Al2CaGe2 (space group P-3m1, no. 164), constrained to the YAl2Ge2 lattice
functional: r2SCAN meta-GGA
average nearest-neighbor distance: 2.635 angstrom
average nearest-neighbor distance at the 6-coordinate Ca site: 2.976 angstrom

Sn2Co2Ni (space group P-6m2, no. 187)
functional: PET-OMat-S (machine-learned potential)
remark: not the ground state; without LO-TO splitting
highest optical phonon frequency at Γ: 269 cm^-1